{"compound": "InAl3Sb4", "space_group": "P-43m", "method": "r2SCAN with spin–orbit coupling", "spin-orbit split-off energy [eV]": 0.68, "spin-orbit-induced spin splitting in the valence band [meV]": 0.00, "spin-orbit-induced spin splitting in the conduction band [meV]": 0.00}
{"compound": "Au8Al2Ge", "space_group": "C2/m, monoclinic", "method": "r2SCAN", "remark": "metallic, and in good metals electrons carry most of the heat", "bulk modulus divided by modulus of rigidity": 7.12, "longitudinal wave speed c_L [km/s]": 3.07, "transverse sound velocity [km/s]": 1.06, "v_m [km/s]": 1.20, "θ_D [K]": 138, "theoretical minimum κ_L [W m⁻¹ K⁻¹]": 0.43}
{"compound": "Ti2FePt2CuAl2", "space_group": "P-4m2", "method": "r2SCAN", "maximum local spin magnetic moment μ_spin within a sphere [μB]": 2.20}
{"compound": "ZnPtTeO6", "space_group": "P4_2nm, tetragonal", "method": "r2SCAN", "volume per atom [Å^3/atom]": 11.0}